Simulation summary

| formula | symmetry | method | bulk over shear modulus | longitudinal sound speed [km/s] | transverse sound speed [km/s] | mean sound speed [km/s] | Debye temperature [K] | minimum lattice thermal conductivity [W/(m K)] |
|---|---|---|---|---|---|---|---|---|
| CaZnOSe | P6$_{3}$mc | DFT (r2SCAN) | 2.06 | 5.05 | 2.74 | 3.06 | 343 | 0.83 |